First-principles data

gaseous TiCl3I; PBE0-D3(BJ); Ti-Cl bond length (central atom to ligand): 2.163 Å; Ti-I bond length (central atom to ligand): 2.532 Å; IAO charge on the central Ti: 1.09 e; Bader charge of the central Ti atom: 1.98 e